{"compound": "intermetallic Ti₂Nb₂In", "space_group": "R3̄m, no. 166", "method": "DFT-r2SCAN", "largest atomic moment [μB]": 0.70, "magnetisation [T]": 0.00, "size of the spin polarisation at Fermi level [%]": 0.00, "lead of parallel spins over the best other order [meV per magnetic atom]": -10}
{"compound": "BrClF₄V₂", "space_group": "P2/m, no. 10", "method": "r²SCAN+U+rVV10", "largest atomic moment [μB]": 1.53, "magnetisation [T]": 0.00, "lead of parallel spins over the best other order [meV per magnetic atom]": -11}
{"compound": "Zn₂CrTa₂O₈ (zinc chromium tantalum oxide)", "space_group": "P1̄, no. 2", "method": "r²SCAN+U", "largest atomic moment [μB]": 3.07, "magnetisation [T]": 0.00, "lead of parallel spins over the best other order [meV per magnetic atom]": -27}
{"compound": "intermetallic TaNiGa", "space_group": "Cmcm, no. 63", "method": "DFT-r2SCAN", "largest atomic moment [μB]": 0.45, "magnetisation [T]": 0.24, "size of the spin polarisation at Fermi level [%]": 30, "lead of parallel spins over the best other order [meV per magnetic atom]": 5}
{"compound": "VO₂ (vanadium oxide)", "space_group": "C2/m, no. 12", "method": "DFT-r2SCAN", "largest atomic moment [μB]": 0.87, "magnetisation [T]": 0.38, "lead of parallel spins over the best other order [meV per magnetic atom]": 13}
{"compound": "HgNiMn₂O₆ (mercury nickel manganese oxide)", "space_group": "R3, no. 146", "method": "r²SCAN+U", "largest atomic moment [μB]": 2.68, "magnetisation [T]": 0.00, "lead of parallel spins over the best other order [meV per magnetic atom]": -28}
{"compound": "CrLiO₆Se₂", "space_group": "P3, no. 143", "method": "r²SCAN+U", "largest atomic moment [μB]": 2.43, "magnetisation [T]": 0.00, "lead of parallel spins over the best other order [meV per magnetic atom]": -4.1}
{"compound": "GdCuO₂ (gadolinium copper oxide)", "space_group": "I4₁/amd, no. 141", "method": "DFT-r2SCAN", "largest atomic moment [μB]": 6.85, "magnetisation [T]": 0.00, "lead of parallel spins over the best other order [meV per magnetic atom]": -5}
{"compound": "CuNi6O12", "space_group": "I-4m2", "method": "DFT-r2SCAN", "largest atomic moment [μB]": 0.46, "magnetisation [T]": 0.06, "size of the spin polarisation at Fermi level [%]": 96}
{"compound": "Cu₂F₈Si", "space_group": "C2/m, no. 12", "method": "r²SCAN+U+rVV10", "largest atomic moment [μB]": 0.80, "magnetisation [T]": 0.00, "lead of parallel spins over the best other order [meV per magnetic atom]": -1}
{"compound": "intermetallic Fe₈Co₃Ni", "space_group": "P3̄m1, no. 164", "method": "DFT-r2SCAN", "largest atomic moment [μB]": 2.86, "magnetisation [T]": 2.41, "size of the spin polarisation at Fermi level [%]": 47, "lead of parallel spins over the best other order [meV per magnetic atom]": 205}
{"compound": "MgMnS2", "space_group": "P-4m2", "method": "DFT-r2SCAN", "largest atomic moment [μB]": 4.16, "magnetisation [T]": 0.00, "lead of parallel spins over the best other order [meV per magnetic atom]": -106}
{"compound": "Mn2AlB4", "space_group": "Immm", "method": "DFT-r2SCAN", "largest atomic moment [μB]": 2.37, "magnetisation [T]": 0.00, "size of the spin polarisation at Fermi level [%]": 0.00, "lead of parallel spins over the best other order [meV per magnetic atom]": -34}
{"compound": "Gd₂O₁₁Po₄", "space_group": "C2/c, no. 15", "method": "DFT-r2SCAN", "remark": "the magnetic order is undecided", "largest atomic moment [μB]": 6.86, "magnetisation [T]": 0.00, "lead of parallel spins over the best other order [meV per magnetic atom]": -1}
{"compound": "AgFe₂Se₃ (silver iron selenide)", "space_group": "Pnma, no. 62", "method": "DFT-r2SCAN", "largest atomic moment [μB]": 3.33, "magnetisation [T]": 0.00, "lead of parallel spins over the best other order [meV per magnetic atom]": -365}
{"compound": "CuVO2", "space_group": "C2/m", "method": "r²SCAN+U", "remark": "the magnetic order is undecided", "largest atomic moment [μB]": 1.52, "magnetisation [T]": 0.00}
{"compound": "Sc₂Sb (scandium antimonide)", "space_group": "P4/nmm, no. 129", "method": "DFT-r2SCAN", "remark": "the magnetic order is undecided", "largest atomic moment [μB]": 0.32, "magnetisation [T]": 0.07, "size of the spin polarisation at Fermi level [%]": 11, "lead of parallel spins over the best other order [meV per magnetic atom]": 2}
{"compound": "CsRb3Ir4Ta4O24", "space_group": "Pmm2", "method": "DFT-r2SCAN", "largest atomic moment [μB]": 1.00, "magnetisation [T]": 0.00, "lead of parallel spins over the best other order [meV per magnetic atom]": -12}
{"compound": "Br₄CdMn₂Pb₂Se₃", "space_group": "C2/m, no. 12", "method": "r²SCAN+U+rVV10", "largest atomic moment [μB]": 4.45, "magnetisation [T]": 0.00, "lead of parallel spins over the best other order [meV per magnetic atom]": -20}
{"compound": "MgNi₂O₄ (magnesium nickel oxide)", "space_group": "I4₁/amd, no. 141", "method": "r²SCAN+U", "largest atomic moment [μB]": 0.98, "magnetisation [T]": 0.33, "lead of parallel spins over the best other order [meV per magnetic atom]": 4}
{"compound": "GdMnNaO₆Ti", "space_group": "Pc, no. 7", "method": "DFT-r2SCAN", "largest atomic moment [μB]": 6.86, "magnetisation [T]": 0.00, "lead of parallel spins over the best other order [meV per magnetic atom]": -10}
{"compound": "B₄BeCr₃Si", "space_group": "Imm2, no. 44", "method": "DFT-r2SCAN", "largest atomic moment [μB]": 1.62, "magnetisation [T]": 0.00, "size of the spin polarisation at Fermi level [%]": 0.00, "lead of parallel spins over the best other order [meV per magnetic atom]": -52}
{"compound": "K3BaMn6Ga2As8", "space_group": "P-3m1", "method": "DFT-r2SCAN", "largest atomic moment [μB]": 4.03, "magnetisation [T]": 0.00, "size of the spin polarisation at Fermi level [%]": 0.00, "lead of parallel spins over the best other order [meV per magnetic atom]": -203}
{"compound": "intermetallic FePd₂Be₁₅", "space_group": "P3m1, no. 156", "method": "DFT-PBEsol", "largest atomic moment [μB]": 0.60, "magnetisation [T]": 0.05, "size of the spin polarisation at Fermi level [%]": 39, "lead of parallel spins over the best other order [meV per magnetic atom]": 6}
{"compound": "AgScV₂Te₄ (silver scandium vanadium telluride)", "space_group": "P2₁/m, no. 11", "method": "DFT-r2SCAN", "largest atomic moment [μB]": 2.56, "magnetisation [T]": 0.00, "lead of parallel spins over the best other order [meV per magnetic atom]": -83}
{"compound": "spinel Cr₂CuTe₄", "measured": "ordered moment = 3.1118 μB (spinel, for Cr, 4.2 K, B site), saturation moment per atom = 0.704 μB (spinel, 4 K)", "method": "DFT-r2SCAN", "largest atomic moment [μB]": 3.10, "magnetisation [T]": 0.36, "size of the spin polarisation at Fermi level [%]": 37, "lead of parallel spins over the best other order [meV per magnetic atom]": 30}
{"compound": "wolframite-type FeMoO₄", "method": "r²SCAN+U", "remark": "the magnetic order is undecided", "largest atomic moment [μB]": 3.91, "magnetisation [T]": 0.72, "lead of parallel spins over the best other order [meV per magnetic atom]": -133}
{"compound": "CaTiO₂ (calcium titanium oxide)", "space_group": "P6̄m2, no. 187", "method": "r²SCAN+U", "largest atomic moment [μB]": 0.97, "magnetisation [T]": 0.00, "lead of parallel spins over the best other order [meV per magnetic atom]": -111}
{"compound": "Mn2Co7Ge3", "space_group": "I4/mmm", "method": "DFT-r2SCAN", "largest atomic moment [μB]": 3.29, "magnetisation [T]": 1.32, "size of the spin polarisation at Fermi level [%]": 24, "lead of parallel spins over the best other order [meV per magnetic atom]": 73}
{"compound": "NiAs-type FeN", "method": "DFT-r2SCAN", "largest atomic moment [μB]": 2.89, "magnetisation [T]": 0.00, "size of the spin polarisation at Fermi level [%]": 0.00, "lead of parallel spins over the best other order [meV per magnetic atom]": -18}
{"compound": "Li₂CrO₃ (lithium chromium oxide)", "space_group": "C2/m, no. 12", "method": "r²SCAN+U", "largest atomic moment [μB]": 1.69, "magnetisation [T]": 0.00, "lead of parallel spins over the best other order [meV per magnetic atom]": -14}
{"compound": "TlMn₃AuTe₄ (thallium manganese gold telluride)", "space_group": "Ima2, no. 46", "method": "r²SCAN+rVV10", "largest atomic moment [μB]": 4.26, "magnetisation [T]": 0.00, "lead of parallel spins over the best other order [meV per magnetic atom]": -253}